| Crystal | Symmetry | System | Functional | Remark | Result | observed |
|---|---|---|---|---|---|---|
| ordered Sn0.125Ge0.8125Si0.0625 | No. 156 | - | GFN1-xTB (tight binding) | - | volume 25.1 Å³/atom | - |
| PdSe2 | Pa-3 | - | DFT (PBEsol) | - | lattice constant a 6.155 Å; density 7.530 g/cm³; mean distance to the nearest neighbour 2.488 Å; shortest distance from Pd to its first shell of neighbours 2.573 Å; longest distance from Pd to its first shell of neighbours 2.573 Å | PdSe2 (distorted pyrite-type orthorhombic, Pbca): density 6.77 g/cm³ |
| In2Ga5PSb6 | No. 160 | - | PET-OMAD-S (machine-learned potential) | - | formation energy -0.09 eV/atom | - |
| CdHg2S2Se | No. 160 | -0.75% biaxial strain parallel to (0001) | DFT (PBEsol) | - | energy relative to the unstrained cell 0.938 meV/atom; mean in-plane stress, positive in tension -0.699 GPa | - |
| TiVO4 | No. 12 | - | CHGNet 0.3.0 (machine-learned potential) | without LO-TO splitting | highest zone-center phonon 730 cm-1 | - |
| Hf2S2TeSe | No. 44 | with the lattice vectors of Re2S2TeSe | hybrid DFT (HSE06) | - | theoretical band gap 0.00 eV | - |
| Pb2MgZnS4 | No. 25 | - | DFT (r2SCAN) | - | hole mass (harmonic mean over directions) 0.408 m_e | - |
| Zn2InSb2 | No. 139 | +2.4% biaxial strain parallel to (110) | hybrid DFT (HSE06) | - | density of states within about 0.2 eV of the Fermi level 0.271 states/eV per atom; energy relative to the unstrained cell 4.659 meV/atom; mean in-plane stress, positive in tension 1.065 GPa | - |